DFT results

When CdSiCl6 (space group R-3) is calculated with GW (G0W0 from r2SCAN), the calculated minimum vertical band gap is 4.772 eV.
We ran SOGGA11-X on BaHfSe3 (space group R-3c) (same cell size and shape as BaHfS3) and found that its calculated minimum vertical band gap is 2.742 eV.
We ran BEEF-vdW on Mg4PtCu (space group I422) and found that its volume per atom is 18.8 Å^3/atom.
When LaYGeSe (space group R3m) is calculated with PET-MAD-S 1.6 (machine-learned potential), the wavenumber of the lowest-lying optical phonon at the Brillouin zone centre (negative if imaginary) is 100.6 1/cm.